{"compound": "strained H:Si(001)-2×1 (ε_∥ = +1.5%)", "system": "neutral Sb atom on Si's site, 2.44 nm² cell", "method": "r²SCAN+rVV10", "Hirshfeld charge of the Sb atom (in the top atomic layer) [e]": 0.22, "Hirshfeld charge of the Sb atom (in the second atomic layer) [e]": 0.13, "Hirshfeld charge of the Sb atom (in the top atomic layer, without that site's H) [e]": 0.05}